Calculations on the complex formed by a substitutional Li impurity at the Ga site and a substitutional Fe impurity at the Ga site in hexagonal GaN (charge 0, spin 5/2, about C1 symmetry, nucleus: Ga with 4 N at 1.93 to 1.95 Å, 5.54 Å from the atom with the most spin) with HSE06 (remark: the ground state is unsure; may be spin-contaminated; the isotropic part lacks core polarization) yield a principal ⁶⁹Ga hyperfine value (smallest in size) of -19.2 MHz, a principal ⁶⁹Ga hyperfine value (middle in size) of -19.7 MHz and a principal ⁶⁹Ga hyperfine value (largest in size) of -19.9 MHz.